Calculated properties

| Compound | Space group | Functional | Result |
|---|---|---|---|
| triclinic NpAm(PO$_{4}$)$_{2}$ | P$\bar{1}$, No. 2 | DFT (r2SCAN) | N(E$_{F}$) with SOC 0.65 per eV per atom |
| Ti5IrZn2 | I4/mmm | DFT (r2SCAN) | N(E$_{F}$) with SOC 0.62 per eV per atom; binding energy per atom relative to free atoms (SOC included) 4.47 eV per atom |
| tetragonal Nb$_{2}$MoIr | P4/mmm, No. 123 | DFT (r2SCAN) | N(E$_{F}$) with SOC 0.72 per eV per atom |
| monoclinic La$_{8}$Si$_{3}$Sb$_{3}$ | C2, No. 5 | r2SCAN+rVV10 | N(E$_{F}$) with SOC 0.99 per eV per atom |
| monoclinic Sr$_{3}$Ag$_{4}$Sn$_{7}$ | C2/m, No. 12 | DFT (r2SCAN) | N(E$_{F}$) with SOC 0.35 per eV per atom |
| tetragonal Ca$_{2}$YAu | P4mm, No. 99 | DFT (r2SCAN) | N(E$_{F}$) with SOC 0.72 per eV per atom |
| hexagonal Y$_{3}$Mg$_{3}$CuAu$_{2}$ | P$\bar{6}$2m, No. 189 | DFT (r2SCAN) | N(E$_{F}$) with SOC 0.64 per eV per atom |
| rhombohedral Ag$_{7}$SbSe$_{6}$ | R3, No. 146 | DFT (r2SCAN) | N(E$_{F}$) with SOC 0.07 per eV per atom |
| Ba3CaAu | Pm-3m | DFT (r2SCAN) | N(E$_{F}$) with SOC 0.74 per eV per atom |
| monoclinic MnRuPt$_{6}$ | C2/m, No. 12 | DFT (r2SCAN) | N(E$_{F}$) with SOC 1.01 per eV per atom; binding energy per atom relative to free atoms (SOC included) 5.23 eV per atom |
| orthorhombic Ca$_{3}$WN$_{3}$ | Cmcm, No. 63 | DFT (r2SCAN) | N(E$_{F}$) with SOC 0.32 per eV per atom; binding energy per atom relative to free atoms (SOC included) 5.11 eV per atom |
| Ra2BiO4 | I4/mmm | DFT (r2SCAN) | N(E$_{F}$) with SOC 0.11 per eV per atom |
| HfZn2In | P4/mmm | DFT (r2SCAN) | N(E$_{F}$) with SOC 0.30 per eV per atom |
| trigonal Hf$_{6}$C | P$\bar{3}$1m, No. 162 | DFT (r2SCAN) | N(E$_{F}$) with SOC 0.52 per eV per atom; binding energy per atom relative to free atoms (SOC included) 6.53 eV per atom |
| rhombohedral Mg$_{6}$PdPt | R$\bar{3}$m, No. 166 | DFT (r2SCAN) | N(E$_{F}$) with SOC 0.34 per eV per atom |
| orthorhombic AuHfN | Pmmn, No. 59 | DFT (r2SCAN) | N(E$_{F}$) with SOC 0.15 per eV per atom |